{"compound": "PbPtO4", "space_group": "I4_1md", "method": "r²SCAN", "heat of formation [eV atom⁻¹]": -0.79}
{"compound": "Zr2SnS4Te2", "space_group": "Cm", "method": "HSE", "remark": "doubtful: it includes the strain energy of another functional's geometry", "heat of formation [eV atom⁻¹]": -1.04}
{"compound": "BaBi2", "space_group": "Cmcm", "method": "r²SCAN+SOC", "heat of formation [eV atom⁻¹]": -0.79}
{"compound": "Mn2Fe5Al", "space_group": "I4/mmm", "method": "MACE-MPA-0 (machine-learned potential)", "heat of formation [eV atom⁻¹]": -0.05}
{"compound": "AlAsS4", "space_group": "I-4", "method": "GGA-PBEsol", "heat of formation [eV atom⁻¹]": -0.42}
{"compound": "Nb2WTa5", "space_group": "Imm2", "method": "MACE-MPA-0 (machine-learned potential)", "heat of formation [eV atom⁻¹]": -0.02}
{"compound": "L-Mg2NF", "method": "RPA@r²SCAN", "heat of formation [eV atom⁻¹]": -2.01}
{"compound": "BeZnGe2N4", "space_group": "Aem2", "method": "LAK", "remark": "doubtful: it includes the strain energy of another functional's geometry", "heat of formation [eV atom⁻¹]": -0.43}